Formula  Symmetry  System  Functional  DOS within ~0.2 eV of E_F [states/eV per atom]
TiV3  P4/nmm  (100) surface, 8.9 Å film  r2SCAN+rVV10  1.216
tetragonal Mg₄In₄Sn intermetallic  I4/mmm, No. 139  (001) face, 4.4 Å thin film  PBEsol+D3(BJ)  0.511
TiNiAl₂ intermetallic  -  (001) surface slab, film thickness ~12 Å, plane indexed on the ordered lattice, Cu replacing the outermost Al atoms  HSE06  0.329
tetragonal CaRh₂GaSi (calcium rhodium gallium silicide)  I4mm, No. 107  -  MS0  0.399
BaRh2Zn  R3m  (11-20) surface, 8.7 Å film  PBEsol  1.017
trigonal MgRh₃In₂ intermetallic  P-3m1, No. 164  (10-10) face, 15.5 Å thin film  r2SCAN  0.381
Zr3Ru2Si4  C2/m  (010) surface, 8.0 Å film  PBEsol  0.743
CaLaSi₂ (calcium lanthanum silicide)  -  (001) surface slab, approximately 13 Å thick, indexed in the unit cell of the ordered structure  r2SCAN  0.425